Simulation summary

Q: What does DFT (r2SCAN) give for an O atom (bonded to 2 Ga and 1 Zn; 2.71 Å from the defect) at an O vacancy holding one H (charge -1; as H on metal; the missing O was bonded to 3 Ga; nearest metals Ga at 1.5 Å, Ga at 2.0 Å, Zn at 2.7 Å, Ga at 2.8 Å and Zn at 3.4 Å) in amorphous Ga-Zn mixed oxide with a molar Ga-to-Zn ratio of 2:1 (remark: not checked against measurements; a learned potential made the glass; metals trap two of the electrons; without the cell's charged background, about 0.2 eV higher per unit of positive charge; with the core hole its sign may differ)?
A: The initial-state chemical shift of the O 1s binding energy from its mean in the defect-free film is -0.59 eV and the initial-state O 1s core-level binding energy shift relative to the same atom in the defect-free structure is -0.02 eV.

Q: What does DFT (r2SCAN) give for an O atom (neighbours Ga at 1.91 Å (which has 3 O), Zn at 2.06 Å (4 O), In at 2.11 Å (5 O), In at 2.34 Å (6 O); 3.21 Å from the defect) at interstitial H (charge -1; as H on metal; nearest metals Ga at 1.6 Å, Zn at 1.8 Å, In at 2.5 Å, Zn at 2.7 Å and Ga at 3.1 Å) in a-InGaZnO (In:Ga:Zn = 4:1:1) (remark: not checked against measurements; a learned potential made the glass; usually not the lowest form at this charge; includes a lasting rearrangement of the glass; without the cell's charged background, about 0.2 eV higher per unit of positive charge; with the core hole its sign may differ)?
A: The initial-state chemical shift of the O 1s binding energy from its mean in the defect-free film is 0.31 eV and the initial-state O 1s core-level binding energy shift relative to the same atom in the defect-free structure is 0.33 eV.

Q: What does DFT (r2SCAN) give for an O atom (bonded to 1 In and 2 Ga; 1.86 Å from the defect) at an O vacancy holding two H (charge +2; as one H on metal and a hydroxyl; the missing O was bonded to 2 Ga; nearest metals Ga at 1.8 Å, Ga at 2.0 Å, Ga at 2.7 Å, In at 3.3 Å and In at 3.5 Å) in amorphous In-Ga mixed oxide with a molar In-to-Ga ratio of 1:2 (remark: not checked against measurements; a learned potential made the glass; without the cell's charged background, about 0.2 eV higher per unit of positive charge; with the core hole its sign may differ)?
A: The initial-state chemical shift of the O 1s binding energy from its mean in the defect-free film is 0.61 eV and the initial-state O 1s core-level binding energy shift relative to the same atom in the defect-free structure is 0.60 eV.

Task: estimate the DFT (r2SCAN) result for an O atom (bonded to 2 Ga and 1 Zn; 2.93 Å from the defect) at interstitial H (charge -1; as H on metal; nearest metals In at 1.7 Å, Ga at 2.6 Å, In at 2.7 Å, Ga at 2.8 Å and Zn at 2.8 Å) in a-InGaZnO (In:Ga:Zn = 1:4:1) (remark: not checked against measurements; a learned potential made the glass; usually not the lowest form at this charge; without the cell's charged background, about 0.2 eV higher per unit of positive charge; with the core hole its sign may differ).
Answer: initial-state chemical shift of the O 1s binding energy from its mean in the defect-free film 0.07 eV and initial-state O 1s core-level binding energy shift relative to the same atom in the defect-free structure -0.29 eV

Task: estimate the DFT (r2SCAN) result for an O atom (bonded to 4 Zn; 3.15 Å from the defect) at interstitial H (charge +1; as a hydroxyl; nearest metals Zn at 2.3 Å, Zn at 2.4 Å, Zn at 2.5 Å, Zn at 2.5 Å and Zn at 2.8 Å) in amorphous In-Zn mixed oxide with a molar In-to-Zn ratio of 1:5 (remark: not checked against measurements; a learned potential made the glass; without the cell's charged background, about 0.2 eV higher per unit of positive charge; with the core hole its sign may differ).
Answer: initial-state chemical shift of the O 1s binding energy from its mean in the defect-free film 0.20 eV and initial-state O 1s core-level binding energy shift relative to the same atom in the defect-free structure 0.20 eV

Q: What does DFT (r2SCAN) give for an O atom (neighbours Ga at 1.89 Å (which has 4 O), Ga at 1.89 Å (4 O), Zn at 2.09 Å (5 O), Zn at 2.16 Å (4 O)) in amorphous Ga-Zn mixed oxide with a molar Ga-to-Zn ratio of 1:1 (defect-free, quenched sample 5) (remark: not checked against measurements; a learned potential made the glass)?
A: The initial-state chemical shift of the O 1s binding energy from its mean in the defect-free film is 0.54 eV.

Q: What does DFT (r2SCAN) give for an O atom (bonded to 1 In and 3 Zn; 2.49 Å from the defect) at an O vacancy (charge +2; the missing O was bonded to 1 In and 3 Zn; nearest metals Zn at 2.3 Å, In at 2.3 Å, Zn at 2.6 Å, Zn at 2.7 Å and Zn at 2.7 Å) in amorphous In-Zn mixed oxide with a molar In-to-Zn ratio of 1:3 (remark: not checked against measurements; a learned potential made the glass; without the cell's charged background, about 0.2 eV higher per unit of positive charge; with the core hole its sign may differ)?
A: The initial-state chemical shift of the O 1s binding energy from its mean in the defect-free film is 0.47 eV and the initial-state O 1s core-level binding energy shift relative to the same atom in the defect-free structure is 0.26 eV.

Task: estimate the DFT (r2SCAN) result for an O atom (bonded to 3 Ga; 2.96 Å from the defect) at an O vacancy holding two H (charge +2; as one H on metal and a hydroxyl; the missing O was bonded to 3 Ga; nearest metals Ga at 1.8 Å, Ga at 1.9 Å, Ga at 2.3 Å, Ga at 3.0 Å and Ga at 3.7 Å) in amorphous Ga2O3 (remark: not checked against measurements; a learned potential made the glass; without the cell's charged background, about 0.2 eV higher per unit of positive charge; with the core hole its sign may differ).
Answer: initial-state chemical shift of the O 1s binding energy from its mean in the defect-free film 0.75 eV and initial-state O 1s core-level binding energy shift relative to the same atom in the defect-free structure 0.43 eV

Q: What does DFT (r2SCAN) give for an O atom (bonded to 2 In and 1 Ga; 3.32 Å from the defect) at an O vacancy holding two H (charge +2; as one H on metal and a hydroxyl; the missing O was bonded to 1 In and 2 Ga; nearest metals Ga at 1.8 Å, In at 2.2 Å, Ga at 2.5 Å, Ga at 3.4 Å and Ga at 3.8 Å) in amorphous In-Ga-Zn oxide (In:Ga:Zn = 2:3:1) (remark: not checked against measurements; a learned potential made the glass; without the cell's charged background, about 0.2 eV higher per unit of positive charge; with the core hole its sign may differ)?
A: The initial-state chemical shift of the O 1s binding energy from its mean in the defect-free film is 0.52 eV and the initial-state O 1s core-level binding energy shift relative to the same atom in the defect-free structure is 0.22 eV.

Q: What does DFT (r2SCAN) give for an O atom (bonded to 2 Ga and 1 Zn; 2.73 Å from the defect) at interstitial H (charge -1; as H on metal; nearest metals Zn at 1.6 Å, Ga at 1.8 Å, Ga at 2.7 Å, Ga at 2.8 Å and Ga at 2.8 Å) in amorphous Ga-Zn mixed oxide with a molar Ga-to-Zn ratio of 5:1 (remark: not checked against measurements; a learned potential made the glass; usually not the lowest form at this charge; without the cell's charged background, about 0.2 eV higher per unit of positive charge; with the core hole its sign may differ)?
A: The initial-state chemical shift of the O 1s binding energy from its mean in the defect-free film is -0.03 eV and the initial-state O 1s core-level binding energy shift relative to the same atom in the defect-free structure is -0.12 eV.

Q: What does DFT (r2SCAN) give for an O atom (bonded to 3 Ga; 2.00 Å from the defect) at an O vacancy (charge +2; the missing O was bonded to 3 Ga; nearest metals Ga at 2.0 Å, Ga at 2.2 Å, Ga at 2.3 Å, Ga at 3.2 Å and In at 3.5 Å) in amorphous In-Ga oxide (In:Ga = 1:1) (remark: not checked against measurements; a learned potential made the glass; without the cell's charged background, about 0.2 eV higher per unit of positive charge; with the core hole its sign may differ)?
A: The initial-state chemical shift of the O 1s binding energy from its mean in the defect-free film is 0.56 eV and the initial-state O 1s core-level binding energy shift relative to the same atom in the defect-free structure is 0.22 eV.

Q: What does DFT (r2SCAN) give for an O atom (bonded to 4 In; 2.62 Å from the defect) at an O vacancy holding one H (charge +1; as H on metal; the missing O was bonded to 2 In and 2 Zn; nearest metals Zn at 1.5 Å, In at 2.2 Å, In at 2.3 Å, Zn at 2.3 Å and Zn at 3.4 Å) in amorphous In-Ga-Zn oxide (In:Ga:Zn = 3:1:1) (remark: not checked against measurements; a learned potential made the glass; without the cell's charged background, about 0.2 eV higher per unit of positive charge; with the core hole its sign may differ)?
A: The initial-state chemical shift of the O 1s binding energy from its mean in the defect-free film is -0.14 eV and the initial-state O 1s core-level binding energy shift relative to the same atom in the defect-free structure is -0.25 eV.

Q: What does DFT (r2SCAN) give for an O atom (bonded to 2 In, 1 Ga and 1 Zn; 2.72 Å from the defect) at an O vacancy holding one H (charge -1; as H on metal; the missing O was bonded to 2 In and 2 Zn; nearest metals In at 2.2 Å, In at 2.3 Å, Zn at 2.4 Å, Ga at 2.9 Å and Zn at 3.0 Å) in amorphous In-Ga-Zn oxide (In:Ga:Zn = 2:1:3) (remark: not checked against measurements; a learned potential made the glass; it may ionize in a larger cell; metals trap two of the electrons, and in HSE06 such forms are almost never as stable as charge +1; without the cell's charged background, about 0.2 eV higher per unit of positive charge; with the core hole its sign may differ)?
A: The initial-state chemical shift of the O 1s binding energy from its mean in the defect-free film is 0.11 eV and the initial-state O 1s core-level binding energy shift relative to the same atom in the defect-free structure is 0.03 eV.

Task: estimate the DFT (r2SCAN) result for an O atom (bonded to 1 In and 2 Ga; 2.84 Å from the defect) at an O vacancy holding two H (charge 0; as two H on metals; the missing O was bonded to 1 In, 1 Ga and 1 Zn; nearest metals Zn at 1.8 Å, Ga at 2.1 Å, In at 2.6 Å, Ga at 3.1 Å and Ga at 3.2 Å) in a-InGaZnO (In:Ga:Zn = 1:2:1) (remark: not checked against measurements; a learned potential made the glass; with the core hole its sign may differ).
Answer: initial-state chemical shift of the O 1s binding energy from its mean in the defect-free film 0.31 eV and initial-state O 1s core-level binding energy shift relative to the same atom in the defect-free structure -0.27 eV

Q: What does DFT (r2SCAN) give for an O atom (bonded to 2 In and 1 Ga; to 3 In and 1 Ga without the defect; 3.09 Å from the defect) at interstitial H (charge -1; as a hydroxyl; nearest metals Ga at 2.7 Å, Zn at 2.7 Å, In at 2.8 Å, In at 3.0 Å and In at 3.2 Å) in a-InGaZnO (In:Ga:Zn = 10:1:1) (remark: not checked against measurements; a learned potential made the glass; it may ionize in a larger cell; metals trap two of the electrons, and in HSE06 such forms are almost never as stable as charge +1; includes a lasting rearrangement of the glass; without the cell's charged background, about 0.2 eV higher per unit of positive charge; with the core hole its sign may differ)?
A: The initial-state chemical shift of the O 1s binding energy from its mean in the defect-free film is -0.22 eV and the initial-state O 1s core-level binding energy shift relative to the same atom in the defect-free structure is -0.16 eV.

Task: estimate the DFT (r2SCAN) result for an O vacancy holding two H (charge 0) in InGaZnO₄ in a low-density amorphous state at 5.53 g/cm³ (remark: not checked against measurements; a learned potential made the glass; with the core hole its sign may differ; some sites aren't minima in HSE06; some sites include a lasting rearrangement of the glass).
Answer: ΔBE(O 1s) (initial state, with defect minus without for the same atoms, mean over O at r ≤ 4 Å from the defect, 8-site average) -0.05 eV, initial-state O 1s binding energy shift (averaged over O atoms within 4 Å of the defect, relative to the same atoms in the defect-free structure, minimum of 8 sites) -0.10 eV, maximum over 8 defect sites of the mean initial-state O 1s core-level binding-energy shift of O atoms within 4 Å of the defect, relative to the same atoms without the defect 0.06 eV and 1σ spread of the initial-state O 1s core-level shift over 8 defect sites, each averaged over all O within 4 Å of the defect, referenced to the same atoms without the defect 0.05 eV

Q: What does DFT (r2SCAN) give for an O atom (bonded to 1 In and 2 Ga; 3.32 Å from the defect) at interstitial H (charge +1; as a hydroxyl; nearest metals Ga at 2.5 Å, Ga at 2.6 Å, In at 2.7 Å, Ga at 3.2 Å and Ga at 3.4 Å) in amorphous In-Ga mixed oxide with a molar In-to-Ga ratio of 1:5 (remark: not checked against measurements; a learned potential made the glass; includes a lasting rearrangement of the glass; without the cell's charged background, about 0.2 eV higher per unit of positive charge; with the core hole its sign may differ)?
A: The initial-state chemical shift of the O 1s binding energy from its mean in the defect-free film is -0.15 eV and the initial-state O 1s core-level binding energy shift relative to the same atom in the defect-free structure is -0.10 eV.

Q: What does DFT (r2SCAN) give for an O atom (neighbours In at 2.03 Å (which has 5 O), In at 2.06 Å (5 O), In at 2.12 Å (5 O)) in amorphous In-Zn oxide (In:Zn = 5:1) (defect-free, quenched sample 5) (remark: not checked against measurements; a learned potential made the glass)?
A: The initial-state chemical shift of the O 1s binding energy from its mean in the defect-free film is -0.17 eV.

Q: What does DFT (r2SCAN) give for an O atom (bonded to 2 In and 1 Zn; 3.08 Å from the defect) at an O vacancy (charge +2; the missing O was bonded to 1 In, 1 Ga and 1 Zn; nearest metals Ga at 2.2 Å, In at 2.5 Å, Zn at 2.6 Å, In at 3.1 Å and Ga at 3.5 Å) in amorphous In-Ga-Zn oxide (In:Ga:Zn = 3:2:1) (remark: not checked against measurements; a learned potential made the glass; without the cell's charged background, about 0.2 eV higher per unit of positive charge; with the core hole its sign may differ)?
A: The initial-state chemical shift of the O 1s binding energy from its mean in the defect-free film is 0.03 eV and the initial-state O 1s core-level binding energy shift relative to the same atom in the defect-free structure is 0.21 eV.

Q: What does DFT (r2SCAN) give for an O atom (bonded to 3 In and 1 Zn; 2.47 Å from the defect) at an O vacancy holding one H (charge -1; as H on metal; the missing O was bonded to 1 In and 2 Zn; nearest metals Zn at 1.7 Å, In at 1.9 Å, Zn at 2.0 Å, Zn at 3.1 Å and Zn at 3.4 Å) in amorphous In-Zn oxide (In:Zn = 1:1) (remark: not checked against measurements; a learned potential made the glass; it may ionize in a larger cell; metals trap two of the electrons, and in HSE06 such forms are almost never as stable as charge +1; without the cell's charged background, about 0.2 eV higher per unit of positive charge; with the core hole its sign may differ)?
A: The initial-state chemical shift of the O 1s binding energy from its mean in the defect-free film is -0.25 eV and the initial-state O 1s core-level binding energy shift relative to the same atom in the defect-free structure is 0.11 eV.

Q: What does DFT (r2SCAN) give for an O atom (bonded to 2 In and 2 Zn; 3.22 Å from the defect) (the higher in shift of 2 such) at an O vacancy holding two H (charge 0; as two H on metals; the missing O was bonded to 2 In and 1 Zn; nearest metals Zn at 2.0 Å, In at 2.1 Å, Zn at 2.9 Å, In at 3.1 Å and Zn at 3.4 Å) in a-InGaZnO (In:Ga:Zn = 2:1:2) (remark: not checked against measurements; a learned potential made the glass; includes a lasting rearrangement of the glass; with the core hole its sign may differ)?
A: The initial-state chemical shift of the O 1s binding energy from its mean in the defect-free film is 0.01 eV and the initial-state O 1s core-level binding energy shift relative to the same atom in the defect-free structure is 0.50 eV.

Task: estimate the DFT (r2SCAN) result for an O atom (bonded to 1 In and 3 Zn; 3.37 Å from the defect) at an O vacancy holding one H (charge -1; as H on metal; the missing O was bonded to 1 Ga and 3 Zn; nearest metals Zn at 1.5 Å, Ga at 1.7 Å, Zn at 2.0 Å, Zn at 2.3 Å and Ga at 3.5 Å) in a-InGaZnO (In:Ga:Zn = 1:3:6) (remark: not checked against measurements; a learned potential made the glass; metals trap two of the electrons, and in HSE06 such forms are almost never as stable as charge +1; without the cell's charged background, about 0.2 eV higher per unit of positive charge; with the core hole its sign may differ).
Answer: initial-state chemical shift of the O 1s binding energy from its mean in the defect-free film -0.20 eV and initial-state O 1s core-level binding energy shift relative to the same atom in the defect-free structure -0.18 eV

Task: estimate the DFT (r2SCAN) result for an O atom (bonded to 2 In and 1 Ga; 1.74 Å from the defect) at interstitial H (charge -1; as a hydroxyl; nearest metals Ga at 2.4 Å, In at 2.4 Å, In at 2.5 Å, In at 2.7 Å and In at 3.5 Å) in amorphous In-Ga mixed oxide with a molar In-to-Ga ratio of 3:1 (remark: not checked against measurements; a learned potential made the glass; metals trap two of the electrons, and in HSE06 such forms are almost never as stable as charge +1; includes a lasting rearrangement of the glass; without the cell's charged background, about 0.2 eV higher per unit of positive charge; with the core hole its sign may differ).
Answer: initial-state chemical shift of the O 1s binding energy from its mean in the defect-free film 0.09 eV and initial-state O 1s core-level binding energy shift relative to the same atom in the defect-free structure 0.15 eV

Task: estimate the DFT (r2SCAN) result for an O atom (bonded to 1 In and 3 Zn; 3.22 Å from the defect) at an O vacancy (charge +2; the missing O was bonded to 2 In and 2 Zn; nearest metals Zn at 1.7 Å, In at 2.2 Å, In at 2.3 Å, Zn at 2.9 Å and Zn at 3.2 Å) in amorphous In-Zn mixed oxide with a molar In-to-Zn ratio of 1:2 (remark: not checked against measurements; a learned potential made the glass; without the cell's charged background, about 0.2 eV higher per unit of positive charge; with the core hole its sign may differ).
Answer: initial-state chemical shift of the O 1s binding energy from its mean in the defect-free film -0.01 eV and initial-state O 1s core-level binding energy shift relative to the same atom in the defect-free structure 0.10 eV

Q: What does DFT (r2SCAN) give for an O atom (bonded to 1 In, 1 Ga and 2 Zn; 3.08 Å from the defect) at an O vacancy with one H 2.9 Å away (charge -1; as H on metal; the missing O was bonded to 2 In, 1 Ga and 1 Zn; the metals nearest to the vacant site are Ga at 1.6 Å, In at 1.9 Å, Zn at 2.3 Å, In at 2.3 Å and Zn at 3.0 Å) in a-InGaZnO (In:Ga:Zn = 2:1:1) (remark: not checked against measurements; a learned potential made the glass; it may ionize in a larger cell; metals trap two of the electrons, and in HSE06 such forms are almost never as stable as charge +1; without the cell's charged background, about 0.2 eV higher per unit of positive charge; with the core hole its sign may differ)?
A: The initial-state chemical shift of the O 1s binding energy from its mean in the defect-free film is -0.22 eV and the initial-state O 1s core-level binding energy shift relative to the same atom in the defect-free structure is -0.02 eV.

Task: estimate the DFT (r2SCAN) result for an O atom (bonded to 3 In; to 3 In and 1 Zn without the defect; 3.07 Å from the defect) at an O vacancy holding two H (charge 0; as two H on metals; the missing O was bonded to 2 In and 2 Zn; nearest metals Zn at 2.1 Å, In at 2.3 Å, In at 2.5 Å, In at 3.0 Å and Zn at 3.3 Å) in amorphous In-Zn mixed oxide with a molar In-to-Zn ratio of 2:1 (remark: not checked against measurements; a learned potential made the glass; includes a lasting rearrangement of the glass; with the core hole its sign may differ).
Answer: initial-state chemical shift of the O 1s binding energy from its mean in the defect-free film -0.48 eV and initial-state O 1s core-level binding energy shift relative to the same atom in the defect-free structure -0.55 eV

Q: What does DFT (r2SCAN) give for an O atom (bonded to 2 Ga and 1 Zn; 3.02 Å from the defect) at an O vacancy (charge 0; the missing O was bonded to 1 Ga and 3 Zn; nearest metals Zn at 1.2 Å, Ga at 1.4 Å, Zn at 3.0 Å, Zn at 3.2 Å and Ga at 3.2 Å) in a-InGaZnO (In:Ga:Zn = 1:3:2) (remark: not checked against measurements; a learned potential made the glass; includes a lasting rearrangement of the glass; with the core hole its sign may differ)?
A: The initial-state chemical shift of the O 1s binding energy from its mean in the defect-free film is -1.08 eV and the initial-state O 1s core-level binding energy shift relative to the same atom in the defect-free structure is -0.48 eV.

Q: What does DFT (r2SCAN) give for an O atom (bonded to 2 In and 1 Ga; 3.58 Å from the defect) at an O vacancy (charge +2; the missing O was bonded to 2 In and 1 Ga; nearest metals Ga at 2.0 Å, In at 2.3 Å, In at 2.6 Å, Ga at 2.9 Å and Ga at 3.7 Å) in amorphous In-Ga mixed oxide with a molar In-to-Ga ratio of 2:1 (remark: not checked against measurements; a learned potential made the glass; without the cell's charged background, about 0.2 eV higher per unit of positive charge; with the core hole its sign may differ)?
A: The initial-state chemical shift of the O 1s binding energy from its mean in the defect-free film is 0.13 eV and the initial-state O 1s core-level binding energy shift relative to the same atom in the defect-free structure is 0.11 eV.

Task: estimate the DFT (r2SCAN) result for an O atom (bonded to 1 In, 1 Ga and 1 Zn; 3.90 Å from the defect) at an O vacancy (charge +2; the missing O was bonded to 1 In and 2 Zn; nearest metals Zn at 2.0 Å, Zn at 2.4 Å, In at 2.7 Å, Ga at 3.1 Å and Ga at 3.5 Å) in a-InGaZnO (In:Ga:Zn = 1:1:2) (remark: not checked against measurements; a learned potential made the glass; without the cell's charged background, about 0.2 eV higher per unit of positive charge; with the core hole its sign may differ).
Answer: initial-state chemical shift of the O 1s binding energy from its mean in the defect-free film 0.07 eV and initial-state O 1s core-level binding energy shift relative to the same atom in the defect-free structure -0.03 eV

Task: estimate the DFT (r2SCAN) result for an O atom (of a hydroxyl; neighbours In at 2.28 Å (which has 7 O), In at 2.35 Å (6 O), In at 2.58 Å (4 O); H at 0.967 Å; 0.97 Å from the defect) at interstitial H (charge -1; as a hydroxyl; nearest metals In at 2.6 Å, In at 2.7 Å, In at 2.7 Å, In at 2.9 Å and In at 2.9 Å) in amorphous In2O3 (remark: not checked against measurements; a learned potential made the glass; metals trap two of the electrons, and in HSE06 such forms are almost never as stable as charge +1; includes a lasting rearrangement of the glass; without the cell's charged background, about 0.2 eV higher per unit of positive charge; with the core hole its sign may differ).
Answer: initial-state chemical shift of the O 1s binding energy from its mean in the defect-free film 0.12 eV and initial-state O 1s core-level binding energy shift relative to the same atom in the defect-free structure 0.52 eV

Task: estimate the DFT (r2SCAN) result for an O atom (bonded to 4 Zn; to 5 Zn without the defect; 3.24 Å from the defect) at an O vacancy (charge 0; the missing O was bonded to 1 Ga and 2 Zn; nearest metals Zn at 1.6 Å, Zn at 1.6 Å, Ga at 2.4 Å, Zn at 2.7 Å and Zn at 2.8 Å) in amorphous Ga-Zn mixed oxide with a molar Ga-to-Zn ratio of 1:5 (remark: not checked against measurements; a learned potential made the glass; with the core hole its sign may differ).
Answer: initial-state chemical shift of the O 1s binding energy from its mean in the defect-free film -0.39 eV and initial-state O 1s core-level binding energy shift relative to the same atom in the defect-free structure 0.11 eV

Task: estimate the DFT (r2SCAN) result for an O atom (bonded to 3 Zn; 3.20 Å from the defect) at an O vacancy holding one H (charge -1; as H on metal; the missing O was bonded to 1 Ga and 3 Zn; nearest metals Zn at 1.7 Å, Ga at 1.9 Å, Zn at 1.9 Å, Zn at 2.0 Å and Zn at 3.5 Å) in amorphous Ga-Zn mixed oxide with a molar Ga-to-Zn ratio of 1:2 (remark: not checked against measurements; a learned potential made the glass; it may ionize in a larger cell; metals trap two of the electrons, and in HSE06 such forms are almost never as stable as charge +1; without the cell's charged background, about 0.2 eV higher per unit of positive charge; with the core hole its sign may differ).
Answer: initial-state chemical shift of the O 1s binding energy from its mean in the defect-free film -0.64 eV and initial-state O 1s core-level binding energy shift relative to the same atom in the defect-free structure -0.15 eV